DFT results

When CuCrO2 (copper(I) chromite) in C2/m is calculated with PBE, the calculated band gap is 1.32 eV. When CuCrO2 (R-3m) is measured, the band gap is 3.2 eV.
When 1T-stannic selenide is calculated with PBE+D3(BJ), the calculated band gap is 0.33 eV. Measurements on it find a band gap of 0.97 eV (CdI2 type, single crystal, 300 K, indirect, forbidden transitions, optical absorption edge).
We ran HSE06@PBE on LaBiGa2O6 in R32 and found that its calculated band gap is 3.52 eV.
We ran optB88-vdW on WMoGe2Si2 in Cm ((010) biaxial strain, ε = +1.2%) and found that its calculated band gap is 0.00 eV.
When Ba2SrZr3O9 in P4/mmm is calculated with LDA+U, the calculated band gap is 3.04 eV.
When rock salt caesium iodide is calculated with GW (G0W0@PBE), the calculated band gap is 5.98 eV. Experiment gives CsI (Pm-3m) a band gap of 6.2 eV.
When ScGe2TaO6 in Fm-3m is calculated with LDA, the calculated band gap is 1.67 eV.
When Mn3WO6 in R3 is calculated with PBE, the calculated band gap is 0.77 eV.
When CdPdO2 in Pmna is calculated with WC, the calculated band gap is 0.77 eV.
When Al2NP in R3m (uniaxial [11-20] strain of +1%) is calculated with PBE0, the calculated band gap is 0.82 eV.
We ran rev-vdW-DF2 on CoAgNi in P3m1 (uniaxial [0001] strain of -2.25%) (remark: doubtful) and found that its calculated band gap is 0.00 eV.
When TaWMoN3 in P-6 is calculated with r²SCAN, the calculated band gap is 0.00 eV.
When zinc-blende GaP in F-43m is calculated with GW (G0W0@PBE), the calculated band gap is 2.20 eV. Measurements on it find a band gap of 2.24 eV (300 K).
When Al2InGaO6 in R3 (+0.8% uniaxial strain along [11-20]) is calculated with PBEsol, the calculated band gap is 3.00 eV.
We ran r²SCAN on AlB2N3 in Cmc21 (+3.6% shear strain between [010] and [001]) and found that its calculated band gap is 4.68 eV.
When Ta2Nb3CN4 in Amm2 is calculated with r²SCAN, the calculated band gap is 0.00 eV.
When Sc2AlGaO6 in R3 is calculated with LDA, the calculated band gap is 4.68 eV.
When Ga3Te in Fm-3m is calculated with PBEsol, the calculated band gap is 0.00 eV.
When MgCdSn2O6 in R3 (+2% biaxial (0001) strain at constant perpendicular cell length) is calculated with HSE06@PBE, the calculated band gap is 3.04 eV.
When Sc2MgO4 in R3m (under 2.5 GPa) is calculated with PBE, the calculated band gap is 2.95 eV.
When Al3P2As in I-4m2 is calculated with optB88-vdW, the calculated band gap is 1.61 eV.
We ran vdW-DF-cx on ScAlN2 in C2/m (-1.6% biaxial strain in the (010) plane) and found that its calculated band gap is 0.67 eV.
We ran PBE on ScInAl4N6 in Cm (+3% biaxial (001) strain at constant perpendicular cell length) and found that its calculated band gap is 2.28 eV.
When VOF3 (vanadyl trifluoride) in P21/c ((010) biaxial strain, ε = +1.5%) is calculated with HSEsol, the calculated band gap is 5.16 eV.